{"formula": "CaCuAl", "sg": "I4/mmm", "case": "(100) surface, 6.5 Å film", "xc": "optB88-vdW", "remark": "doubtful: it includes the strain energy of another functional's geometry", "surface formation energy [J m-2]": 0.96}
{"formula": "tetragonal BaIn2Ir4Sn4", "sg": "I-42m", "case": "(100) face, thickness t = 10.6 Å", "xc": "MACE-MPA-0 (machine-learned potential)", "surface formation energy [J m-2]": 1.15}
{"formula": "zircon-type EuCrO4", "case": "(110) face, thickness t = 5.2 Å", "xc": "r2SCAN", "surface formation energy [J m-2]": 0.64}
{"formula": "orthorhombic Cr5Fe3", "sg": "Cmmm", "case": "(010) face, thickness t = 7.9 Å", "xc": "SevenNet-l3i5 (machine-learned potential)", "surface formation energy [J m-2]": 3.24}
{"formula": "L21 MgNi2Sb", "case": "(110) face, thickness t = 6.5 Å", "xc": "PBEsol", "surface formation energy [J m-2]": 0.99}
{"formula": "tetragonal Ta2WC3", "sg": "I4/mmm", "case": "(001) face, thickness t = 13.2 Å", "xc": "PBEsol", "surface formation energy [J m-2]": 1.54}
{"formula": "Fe2CoNi3", "sg": "P-3m1", "case": "(11-20) surface, 6.2 Å film", "xc": "HSEsol", "remark": "doubtful: it includes the strain energy of another functional's geometry", "surface formation energy [J m-2]": 1.95}
{"formula": "cubic AcSCl", "sg": "F-43m", "case": "(110) face, thickness t = 17.2 Å", "xc": "HSE06", "surface formation energy [J m-2]": 0.45}
{"formula": "orthorhombic Ca4AuAgN2", "sg": "Amm2", "case": "(010) face, thickness t = 7.0 Å", "xc": "LDA", "remark": "doubtful: it includes the strain energy of another functional's geometry", "surface formation energy [J m-2]": 1.43}
{"formula": "In2AlAsSb2", "sg": "I-4m2", "case": "(100) surface, 8.8 Å film", "xc": "r2SCAN+rVV10", "surface formation energy [J m-2]": 0.64}
{"formula": "Pd2NiAu3Sn6", "sg": "C2/m", "case": "(110) surface, 8.1 Å film", "xc": "HSE06", "remark": "doubtful: it includes the strain energy of another functional's geometry", "surface formation energy [J m-2]": 0.93}
{"formula": "Mg2PdAl", "sg": "P63/mmc", "case": "(0001) surface, 17.2 Å film", "xc": "mBEEF", "remark": "doubtful: it includes the strain energy of another functional's geometry", "surface formation energy [J m-2]": 0.87}